First-principles data

Compound & Space group & Method & Real part of the relative permittivity at 633 nm & Dielectric loss factor ε″ at 633 nm wavelength \\
\hline
SrAuGe & P-6m2 & r²SCAN & -6.2 & 11 \\
Sc3AgZn8 & R3m, rhombohedral & r²SCAN & -10 & 17 \\
Sr3FeTiO7 & I4mm, tetragonal & r2SCAN+U & 5.0 & 1.5 \\
Pd9BiSb2 & P4/mmm, tetragonal & r²SCAN & -8.4 & 34 \\
SrMg2Ag3 & Cmcm & r²SCAN & -16 & 9.2 \\
Ti6IrCu & I4/mmm, tetragonal & r²SCAN & -4.1 & 24 \\
Ca2AuZnN & P21/m, monoclinic & r²SCAN & 2.4 & 6.0 \\
MgHfRuIr & F-43m & r²SCAN & -4.0 & 17 \\
LaMg3Ru & P21/m, monoclinic & r²SCAN & -5.8 & 19 \\
BaPtAuSb2 & P21/m, monoclinic & r2SCAN+rVV10 & 1.4 & 11 \\
Ba2CaAg3Sn4 & P-4m2, tetragonal & r²SCAN & -0.58 & 13 \\
ScHfPd2 & Fm-3m & r²SCAN & -5.9 & 6.8 \\
Y3Pd2Au & P4/mmm, tetragonal & r²SCAN & -5.8 & 6.5 \\
PdCuAu2 & P4/mmm, tetragonal & r²SCAN & -9.9 & 14 \\
Sc3SbTe2 & C2/c, monoclinic & r2SCAN+rVV10 & 5.2 & 6.4 \\
Y5SnSe5 & C2/m, monoclinic & r2SCAN+rVV10 & 5.1 & 6.2 \\
SrCu6Sb4 & P-6 & r²SCAN & -2.7 & 19 \\
CaSc4In5 & P4/mmm, tetragonal & r²SCAN & -2.2 & 21 \\
CaScGe2 & Amm2, orthorhombic & r²SCAN & 9.5 & 11 \\
Zr2NiSi & Amm2 & r²SCAN & -3.5 & 22 \\
Cs4AuSe & I41/amd & r²SCAN & 2.7 & 0.23 \\
Zr2CoGa3 & P63/mmc, hexagonal & r²SCAN & 7.0 & 19 \\
CaAu8Sn2 & Immm, orthorhombic & r²SCAN & -16 & 19 \\
Y3Ag3Ga8 & Immm, orthorhombic & r²SCAN & 0.89 & 33 \\
Au4In2Sn & R-3m, rhombohedral & r²SCAN & -30 & 16 \\
Au4ZnAl & C2/c, monoclinic & r²SCAN & -18 & 21 \\
Ti2Nb8Mo & C2/m, monoclinic & r²SCAN & -4.2 & 19 \\
Pd7GaP2Te2 & I4/mmm, tetragonal & r²SCAN & -13 & 28 \\
ScCu8In3 & R3m, rhombohedral & r²SCAN & -14 & 25 \\
SrPt2InSn & P21/m & r²SCAN & -11 & 16 \\
Sc8Ni2Ir & C2/m & r²SCAN & 3.1 & 17 \\
SrAu4Si2 & Cmmm, orthorhombic & r²SCAN & -0.25 & 15 \\